First-principles data

## Ge2TeS6 (#15)
r²SCAN+rVV10 results
ΔEf: -0.17 eV atom⁻¹

## GeReS3 (P21/c)
r2SCAN meta-GGA results
crystallographic density Dx: 5.65 g/cm^3
energy above the lowest-energy combination of other phases: 82 meV/atom
E_coh: 4.45 eV atom⁻¹

## LaBeSi2 (C2/m)
r2SCAN meta-GGA results
crystallographic density Dx: 4.42 g/cm^3
E_coh: 4.71 eV atom⁻¹
electronic DOS g(EF): 0.312 per eV per atom

## Sr5As2S2 (#14)
r2SCAN meta-GGA results
theoretical electronic band gap: 1.96 eV

## cobalt bromide (CoBr2) (#72)
r²SCAN+U results
average volume per atom: 33.0 Å^3/atom

## rhodium ruthenium telluride (Rh2RuTe6) (#162)
r²SCAN+rVV10 results
theoretical electronic band gap: 0.00 eV

## Y2CoNi9 (Immm)
r2SCAN meta-GGA results
compression modulus: 162 GPa

## In2TiOBr4 (P4mm)
r²SCAN+rVV10 results
theoretical minimum direct band gap: 0.87 eV

## Sc4Fe2NiBe (R-3m)
r2SCAN meta-GGA results
shear modulus μ: 50 GPa
E: 125 GPa

## Mn2TiTcO6 (Pc)
r²SCAN+U results
average volume per atom: 10.9 Å^3/atom

## Sr2N3H (Cc)
HSE06 hybrid DFT results
magnetic moment: 0.00 μ_B/atom

## indium aluminum titanium oxide (InAl2TiO6) (#176)
r²SCAN+U results
average volume per atom: 11.9 Å^3/atom